Q: What does DFT-PBEsol give for the (11-20) surface of SrCdSnH2 (space group P3m1) (14.2 Å film)?
A: The film thickness (nucleus to nucleus) is 13.72 Å and the separation of the closest pair of atoms is 1.811 Å.

Task: estimate the HSE06+D3(BJ) result for a two-dimensional structure of ordered Bi2Se0.5Te2.5.
Answer: computed width of the largest electronic gap close to EF 1.313 eV and computed ε(lowest unoccupied) − ε(highest occupied) 1.313 eV

Q: What does DFT-PBE give for a two-dimensional structure of CrMn2O6?
A: The unit cell dimension a is 5.019 Å, the average nearest-neighbor distance is 1.924 Å, the thickness t measured between outermost atomic centres is 1.909 Å and the mean Mn–neighbor distance (6 nearest neighbors) is 1.923 Å.

Q: What does r²SCAN+rVV10 give for the (110) facet of CsCl-type AgSc (film thickness 9.6 Å) (remark: doubtful: it includes the strain energy of another functional's geometry)?
A: The surface energy per unit area is 1.41 J m-2.